At the r²SCAN+rVV10 level, the (041) facet of InScSe₃Zn (Cmcm, orthorhombic) (a half-occupied layer of ScSe₄ termination above In, from the bulk band edges) shows an E_vac − E_CBM of 3.52 eV.
At the HSE level, the (101̄1) facet of huntite-type cerium scandium borate (O termination above O and B, from the bulk band edges) shows an E_vac − E_CBM of 1.62 eV.
According to HSE, the (20-1) surface of Cu2CdGeTeSe3 (Cm) (ending in Ge over CdSe2, from the bulk band edges) has an E_vac − E_CBM of 4.50 eV.
According to r²SCAN, the (001) facet of lithium sodium carbonate (P1, triclinic) (Na termination above Na and O, from the bulk band edges) has an E_vac − E_CBM of -0.57 eV.
According to r²SCAN+rVV10, the (11̄0) facet of C₁₈H₂₀N₄NiO₆ (P1̄, triclinic) (H (out of H₂O) termination above H, a half-occupied layer of C, C, H (out of CH), C, H, C (out of CH), H, a half-occupied layer of C, CO, H, HO (out of H₂O) and N, from the bulk band edges) has an E_vac − E_CBM of 1.72 eV.
According to r²SCAN+rVV10, the (001) facet of KS₂Sb (C2/c, monoclinic) (S termination above KSb, from the bulk band edges) has an E_vac − E_CBM of 3.15 eV.
According to HSE, the (001) surface of GdOBr (P4/nmm) (ending in Br over Gd, from the bulk band edges) has an E_vac − E_CBM of 2.27 eV.
At the r²SCAN level, the (100) facet of Mo₂O₉Zn₃ (P2₁/m, monoclinic) (O termination above Mo, from the bulk band edges) shows an E_vac − E_CBM of 4.51 eV.
At the r²SCAN level, the (210) facet of NaCl-type thulium nitride (TmN termination above TmN, from the bulk band edges) (remark: 4f levels left out) shows an E_vac − E_CBM of 2.99 eV.
According to HSE, the (100) surface of ZnB2O4 (C2/c) (ending in B over 2 O, from the bulk band edges) has an E_vac − E_CBM of 1.38 eV.
According to r²SCAN+rVV10, the (011) surface of AgGaTeSe (I212121) (ending in Se over Ga, from the bulk band edges) has an E_vac − E_CBM of 4.68 eV.
According to HSE, the (011̄5) facet of Ru₃Sb₂Zr₂ (R3m, rhombohedral) (Ru termination above Zr and Ru, from the bulk band edges) has an E_vac − E_CBM of 2.66 eV.